PBE gives Ba3TaSn2O9 [P4/mmm, tetragonal] an E_f of -2.43 eV per atom.
PET-OMAD-S+D3(BJ) (machine-learned potential) gives In4TeSeS2 [P3m1, trigonal] a bulk modulus B of 35 GPa.
PBE predicts that a nanosheet of NbSSe has an electronic DOS in a window of about ±0.2 eV centered on the Fermi energy of 0.924 states/eV per atom and an average two-dimensional elastic modulus E_2D of 87.49 N/m.
GFN1-xTB (tight binding) predicts that Nb7Mo [Pm-3, cubic] has a lowest q = 0 optical phonon frequency ν_opt (minus sign if imaginary) of -70.45 cm⁻¹.
PBEsol gives Ti3CN2 [Immm, orthorhombic] (-2.4% isotropic strain within the (010) plane) an average volume per atom of 9.1 Å³ per atom.
r2SCAN+D3(BJ) gives HfSnS4 [P3m1] an a-axis length of 3.640 Å, a c lattice constant of 11.88 Å, a density ρ of 5.181 g cm⁻³ and a mean distance to the closest neighbouring atom of 2.551 Å.
PBE predicts that AuAg2In [P3m1, trigonal] has an E_f of 0.01 eV per atom.
r2SCAN+rVV10 predicts that VPt2Se6 [C2/m, monoclinic] has an electronic DOS in a window of about ±0.2 eV centered on the Fermi energy of 0.346 states/eV per atom, a DOS spin polarization near E_F of 45.60 % and a highest spin magnetic moment among all atomic sites of 1.697 μB.